First-principles data

heavily niobium-doped In2O3 (Ia-3) with 6.25% indium-site substitution (1.9×10²¹ cm⁻³), neutral dopants periodically arranged on sites of symmetry 2 with 6-fold oxygen coordination, undoped lattice constants from r2SCAN, SOC omitted
functional: LAK on r²SCAN geometries
remark: not checked against measurements; another form is close in energy, and other methods may prefer it
mean energy of the lowest majority-spin Nb d level in the conduction band (above the valence band edge): 3.49 eV
bottom of the lowest majority-spin Nb d level in the conduction band (above the valence band edge): 3.34 eV
top of the lowest majority-spin Nb d level in the conduction band (above the valence band edge): 4.07 eV
filling of the lowest majority-spin Nb d level in the conduction band: 92 %
share on Nb of the lowest majority-spin Nb d level in the conduction band: 68 %

β-Ga2O3:Nb (C2/m) with [Nb] = 3.2×10²¹ cm⁻³ (8.33% of the Ga sites), uncharged dopants in a regular array, each next to 6 oxygen atoms, r2SCAN lattice as before doping, mirror-only site symmetry, SOC ignored
functional: TASK on r²SCAN geometries
remark: not checked against measurements; dopant states pin the Fermi level, so the carrier count is an estimate
mean energy of the lowest majority-spin Nb d level in the conduction band (above the valence band edge): 4.52 eV
bottom of the lowest majority-spin Nb d level in the conduction band (above the valence band edge): 4.42 eV
top of the lowest majority-spin Nb d level in the conduction band (above the valence band edge): 4.58 eV
filling of the lowest majority-spin Nb d level in the conduction band: 95 %
share on Nb of the lowest majority-spin Nb d level in the conduction band: 80 %